Within r2SCAN ΔSCF on r2SCAN+rVV10 geometries, a C atom (in C4H13HfN2O; bonded to 3 H and N; C-N 1.45 Å) of the adsorbed product of the step O-Hf(C5H5)(NMe2)2* + H2O → O-Hf(NMe2)2(OH)* + CpH (earlier: HfCp(NMe2)3 binds at O-H and loses NMe2 as HNMe2) on α-cristobalite SiO₂(101) surface with 4.9 single silanol groups per nm² (θ = 0.61 nm⁻²) (remark: its lab check passed, but had no case like this; the product may have lower forms) is found to have a C 1s core ionization energy (relative to the vacuum level of the surface with no adsorbate, calibrated using one experimental peak) of 291.53 eV.